DFT results

According to HSE12s, zinc substituting for palladium (ZnPd) in Ca-Pd-Au compound CaPd2Au4 [I4/mmm, No. 139] (sublattice concentration 1/8) has a density of states within about 0.4 eV of the Fermi level of 0.233 states/eV per atom.

At the HSE level, V4AuC2S [P-6m2] shows a density of states within about 0.4 eV of the Fermi level of 0.476 states/eV per atom.

According to HISS, Re substituting for Cr in AlB2-type CrB2 [P6/mmm] (1 in 8) has a density of states within about 0.4 eV of the Fermi level of 0.156 states/eV per atom, a spin polarisation near the Fermi level of 21.79 %, a net spin moment of the cell of 17.68 μB and a largest spin moment on one atom of 2.787 μB.

According to HSE03, N substituting for O (site 1 of 2) in KSrNb2O6 [Cmmm] (1 in 18) has a density of states within about 0.4 eV of the Fermi level of 0.148 states/eV per atom.

At the r2SCAN+SOC level, Se substituting for P (next to 1 B) in GaBPSb [Cm] (1 in 6) shows a density of states within about 0.4 eV of the Fermi level of 0.170 states/eV per atom.

At the GGA-PBEsol level, the neutral scandium vacancy (VSc) in Mg-Sc-Pt compound MgSc2Pt2 [P4/mbm, No. 127] (30-atom host supercell) shows a density of states within about 0.4 eV of the Fermi level of 0.677 states/eV per atom.

At the DFT-LDA level, Hf substituting for Ta (site 2 of 2) in TaSi2C3 [Cm] (1 in 6) shows a density of states within about 0.4 eV of the Fermi level of 0.256 states/eV per atom.

At the r²SCAN level, the Ag-Au-Ga compound AgAu3Ga3 [Fmm2, No. 42] shows a density of states within about 0.4 eV of the Fermi level of 0.349 states/eV per atom.

According to r2SCAN+D3(BJ), Hf5Zr2C3N4 [Cm, No. 8] has a density of states within about 0.4 eV of the Fermi level of 0.231 states/eV per atom.

According to GGA-PBEsol, neutral antisite niobium on the tungsten sublattice (NbW) (site 2 of 3) in Nb-W compound NbW7 [R-3m, No. 166] (32-atom host supercell) has a density of states within about 0.4 eV of the Fermi level of 0.414 states/eV per atom.

At the r2SCAN+rVV10 level, the tantalum platinum telluride TaPtTe5 [Cmcm, No. 63] shows a density of states within about 0.4 eV of the Fermi level of 0.250 states/eV per atom.

According to r²SCAN, neutral antisite gold on the scandium sublattice (AuSc) in Sc-Rh-Au compound ScRhAu2 [P4/mmm, No. 123] (32-atom host supercell) has a density of states within about 0.4 eV of the Fermi level of 0.269 states/eV per atom.

At the r²SCAN level, the nickel chromium telluride NiCr2Te4 [I41/amd, No. 141] (remark: doubtful) shows a density of states within about 0.4 eV of the Fermi level of 0.586 states/eV per atom, a spin polarisation near the Fermi level of 41.11 % and a largest spin moment on one atom of 3.216 μB.

According to MS-B86bl, La2PdPtPAsO2 [Pmm2, No. 25] has a density of states within about 0.4 eV of the Fermi level of 0.388 states/eV per atom.

According to GGA-PBEsol, the iron aluminum silicide Fe4Al3Si [P4/mmm, No. 123] has a density of states within about 0.4 eV of the Fermi level of 0.995 states/eV per atom, a spin polarisation near the Fermi level of -39.92 % and a largest spin moment on one atom of 0.670 μB.

According to r2SCAN+D3(BJ)-ATM, TiRu3P2 [Pmc21] has a density of states within about 0.4 eV of the Fermi level of 0.388 states/eV per atom.

At the HSE12s level, the hafnium titanium telluride HfTi5Te18 [P1, No. 1] shows a density of states within about 0.4 eV of the Fermi level of 0.281 states/eV per atom.

At the r2SCAN+SOC level, Ta2NbCN2 [Cm, No. 8] shows a density of states within about 0.4 eV of the Fermi level of 0.405 states/eV per atom.

At the r²SCAN level, a neutral Ge vacancy (5-fold site) in La2Au4AgGe3 [P-4m2] (30-atom cell) shows a density of states within about 0.4 eV of the Fermi level of 0.429 states/eV per atom.

At the TM level, the Ta-Cr-Ru compound Ta2CrRu [Fm-3m, No. 225] shows a density of states within about 0.4 eV of the Fermi level of 0.362 states/eV per atom.

According to r²SCAN, cadmium substituting for silver (CdAg) (next to 8 Ag and 4 Ga) in Ag-Ga-Al compound Ag6GaAl [P4/mmm, No. 123] (sublattice concentration 1/24) has a density of states within about 0.4 eV of the Fermi level of 0.290 states/eV per atom.

At the GGA-PBEsol level, Ir6Te15Se [P1, No. 1] (intermediate pair configuration) shows a density of states within about 0.4 eV of the Fermi level of 0.328 states/eV per atom and an interaction energy of the pair (negative for attraction) of -0.215 eV.

At the optB88-vdW level, As substituting for S (site 5 of 5) in Zr4S5SeTe2 [Pm] (1 in 15) shows a density of states within about 0.4 eV of the Fermi level of 0.173 states/eV per atom.

According to WC, the Nb-Ru-Ni-Al compound NbRu2NiAl2 [Amm2, No. 38] has a density of states within about 0.4 eV of the Fermi level of 0.551 states/eV per atom.

According to r2SCAN+rVV10, the neutral strontium vacancy (VSr) (next to 6 As, 3 Cu and 3 Fe) in strontium copper iron arsenide Sr3Cu2Fe2As4 [P-3m1, No. 164] (33-atom host supercell) has a density of states within about 0.4 eV of the Fermi level of 0.351 states/eV per atom, a spin polarisation near the Fermi level of -15.09 %, a net spin moment of the cell of 20.38 μB and a largest spin moment on one atom of 3.215 μB.

At the GGA-PBEsol level, the neutral magnesium vacancy (VMg) in Mg-La-Co compound Mg2LaCo9 [C2/m, No. 12] (36-atom host supercell) shows a density of states within about 0.4 eV of the Fermi level of 1.261 states/eV per atom, a spin polarisation near the Fermi level of -65.68 %, a net spin moment of the cell of 38.26 μB and a largest spin moment on one atom of 1.570 μB.

According to r²SCAN, Zr substituting for Ca in CaMnRuGe2 [I-4m2] (1 in 5) has a density of states within about 0.4 eV of the Fermi level of 0.442 states/eV per atom, a spin polarisation near the Fermi level of -6.97 %, a net spin moment of the cell of 15.07 μB and a largest spin moment on one atom of 3.526 μB.

According to mBEEF, scandium substituting for zirconium (ScZr) in zirconium silver sulfide Zr2AgS4 [I41/amd, No. 141] (sublattice concentration 1/8) has a density of states within about 0.4 eV of the Fermi level of 0.359 states/eV per atom.

At the GGA-PBEsol level, the neutral hydrogen interstitial (H_i) in Au-Cu-Sn compound AuCu5Sn4 [P1, No. 1] (30-atom host supercell) shows a density of states within about 0.4 eV of the Fermi level of 0.305 states/eV per atom.

At the r²SCAN level, a neutral Ta vacancy (site 1 of 2) in HfTa2TiO8 [Cm] (36-atom cell) shows a density of states within about 0.4 eV of the Fermi level of 0.152 states/eV per atom.

At the optPBE-vdW level, the lanthanum indium germanide La3In4Ge [I4/mcm, No. 140] shows a density of states within about 0.4 eV of the Fermi level of 0.685 states/eV per atom.

According to GGA-PBEsol, FeCo2PtNi4 [P4mm] has a density of states within about 0.4 eV of the Fermi level of 1.092 states/eV per atom, a spin polarisation near the Fermi level of -47.63 % and a largest spin moment on one atom of 2.747 μB.